Calculated properties

1. YPd2Si2 in I4/mmm: r²SCAN plasma energy ħω_p 5.6 eV, square root of the mean-square Fermi velocity 0.70 ×10⁶ m/s, DOS at E_F summed over both spin channels 0.41 per eV per atom, electron–phonon coupling constant λ 0.38, transport e-ph coupling strength (λ_tr) 0.40, phonon energy at 50% of the integrated transport EPC strength λ_tr 15 meV